Within RPBE on r2SCAN geometries, vacancy-mediated Li diffusion in titanium trialuminide (I4/mmm, tetragonal) (on the Al sublattice, in a pair with one Al vacancy) (remark: not checked against measurements; the host rearranges differently round the pair and the lone vacancy) is found to have a solute–vacancy binding enthalpy at 0 K (positive when the pair is bound) of 0.32 eV.
Within r2SCAN, vacancy-mediated Li diffusion in nickel monoaluminide (Pm3̄m, cubic) (on the Ni sublattice, in a pair with one Ni vacancy) (remark: not checked against measurements) is found to have a solute–vacancy binding enthalpy at 0 K (positive when the pair is bound) of 0.06 eV.
W migration by the vacancy mechanism in Al3Sc (Pm-3m) (on Al's site, paired with a vacancy of Al) was studied in r2SCAN (remark: not checked against measurements), where its solute–vacancy binding enthalpy at 0 K (positive when the pair is bound) equals 0.14 eV.